First-principles data

## Ag1 In1 (#191), (10-10) face, 8.2-Å-thick slab
r2SCAN+SOC results
remark: doubtful
near-Fermi-level density of states (DOS, window half-width ≈ 0.2 eV): 0.324 states/eV per atom

## Ir2 La5 Zn5 (#12), (100) face, 17.2-Å-thick slab
r2SCAN+D3(BJ)-ATM results
near-Fermi-level density of states (DOS, window half-width ≈ 0.2 eV): 0.822 states/eV per atom

## Pt4 W1 (#87), (110) face, 13.2-Å-thick slab
optB86b-vdW results
near-Fermi-level density of states (DOS, window half-width ≈ 0.2 eV): 0.854 states/eV per atom

## In1 Sn1 Y1 (#156), (11-20) face, 4.6-Å-thick slab
PBEsol results
near-Fermi-level density of states (DOS, window half-width ≈ 0.2 eV): 0.771 states/eV per atom